formula; case; theory; remark; log10(equilibrium coverage) of the molecularly adsorbed species at 250 °C, as a fraction of sites and with reactions neglected
bare Ru(0001); "(cyclopentadienyl)tris(dimethylamido)hafnium adsorbed on a full inhibitor layer of butylphosphonic acid (bound by BuPO3H2 → PC4H10O3* + ½ H2; 5.7 per nm²), 1.57 nm² cell, gas at 10 Pa"; transition-state theory on r2SCAN+rVV10; "not checked against measurements; the reference layer relaxed to a lower form; with estimated vibrations"; -8.9